formula & space group & system & method & remark & highest Γ-point phonon frequency [cm⁻¹] \\
\hline
hexagonal Sr$_{2}$AgGa$_{3}$ & P$\bar{6}$m2, hexagonal & - & GGA-PBEsol & without LO-TO splitting & 200 \\
hexagonal CrAl$_{2}$ & P6/mmm, hexagonal & - & r2SCAN meta-GGA & without LO-TO splitting & 458 \\
trigonal Fe$_{2}$Co & P$\bar{3}$m1, trigonal & - & r2SCAN meta-GGA & without LO-TO splitting & 305 \\
ScCoFeGe2 & I-4m2 & -1.5% biaxial strain in the (001) plane & r2SCAN meta-GGA & without LO-TO splitting & 353 \\
rhombohedral Be$_{2}$CdZn$_{2}$S$_{5}$ & R3m, rhombohedral & - & r2SCAN meta-GGA & without LO-TO splitting & 632 \\
rhombohedral PbLa$_{2}$SnO$_{6}$ & R3, rhombohedral & - & r2SCAN meta-GGA & without LO-TO splitting & 577 \\
tetragonal Sr$_{4}$ZnIn & P4/mmm, tetragonal & - & HSE06 hybrid DFT & without LO-TO splitting & 114 \\
HgMg3Se3Te & P3m1 & +2.4% biaxial strain in the (11-20) plane & HSE06 hybrid DFT & without LO-TO splitting & 287 \\
Mg2HgZn2O5 & R3m & at 3 GPa & GGA-PBEsol & without LO-TO splitting & 612 \\
monoclinic Hf$_{2}$ZrPtS$_{8}$ & C2/m, monoclinic & - & GGA-PBEsol & without LO-TO splitting & 333 \\
hexagonal LiSrP & P$\bar{6}$m2, hexagonal & +2.4% equibiaxial strain in (11$\bar{2}$0), other strain components zero & AM05 & without LO-TO splitting & 428 \\
AlNbO4 & F-43m & - & MACE-MPA-0 (machine-learned potential) & without LO-TO splitting & 939 \\